Calculated properties

Crystal & Case & Functional & Remark & Effective correlation energy U (charge -2) [eV] \\
\hline
near-interface V_Si at SiO$_2$/4H-SiC(11$\bar{2}$0) & 4H-SiC side of interface 1, depth 2.3 Å, site with 4 C neighbors & TASK & one site in one model; the defect moves or rebonds away from this site; the same calculation in HSE06 missed its lab check & 1.41 \\